First-principles data

Calculations on migration of the Ga interstitial in tantalum mononitride (TaN) [P-62m, hexagonal] with PBEsol on r2SCAN geometries (remark: not checked against measurements) yield a migration barrier Em (∥ [001]) of 2.92 eV, an upper limit on the migration energy for diffusion in all three dimensions of 3.25 eV, an E_int − E_min, with E_int for the true interstitial and E_min for the lowest-energy form, on a host site of 1.76 eV and a migration barrier for purely interstitial diffusion, without occupying a host lattice site of 1.16 eV.